First-principles data

crystal & space group & functional & result \\
\hline
La₂CuAuZn₄Sn₂ & No. 38 & PET-OMAD-S (machine-learned potential) & VRH shear modulus G 27.82 GPa; Hill-averaged Young's modulus 74.57 GPa; maximum zone-centre phonon frequency ω_max of the modelled cell 224.8 cm-1; ν_VRH 0.340; longitudinal wave velocity of the polycrystalline aggregate 3.714 km/s; isotropic aggregate V_S 1.828 km/s \\
MgFeNi2C & P4/mmm & MACE-MPA-0 (machine-learned potential) & VRH shear modulus G 71.99 GPa; Hill-averaged Young's modulus 185.9 GPa; elastic tensor component C11 280.4 GPa; elastic tensor component C12 76.43 GPa; elastic tensor component C13 88.47 GPa; elastic tensor component C33 270.6 GPa \\
InGaAlSb3 & Pmm2 & PET-OMat-S (machine-learned potential) & VRH shear modulus G 23.63 GPa; Hill-averaged Young's modulus 59.93 GPa; ν_VRH 0.268; Vickers hardness (empirical model) 3.568 GPa; longitudinal wave velocity of the polycrystalline aggregate 3.875 km/s; isotropic aggregate V_S 2.182 km/s \\
Cd₆Hg₂Se₅Te₃ & No. 156 & PBEsol & VRH shear modulus G 13.78 GPa; Hill-averaged Young's modulus 37.65 GPa; elastic tensor component C11 66.23 GPa; elastic tensor component C12 40.26 GPa; elastic tensor component C13 33.01 GPa; elastic tensor component C33 76.08 GPa \\